Calculated properties

Sn3MgO4 [Amm2, No. 38]; r2SCAN+rVV10; calculated minimum direct band gap 2.480 eV
Pd2InCu3 [P4/mmm, No. 123]; r2SCAN meta-GGA; average volume per atom 14.2 Å³ per atom
TiAg [Pmma, No. 51], ε_biax = -2.4% in the (010) plane; HSE06 hybrid DFT; net magnetic moment μ 0.76 Bohr magnetons per atom
TlBiSe2 [R3m, No. 160]; r2SCAN meta-GGA; lowest zone-centre optic mode frequency (negative when imaginary) 39.04 1/cm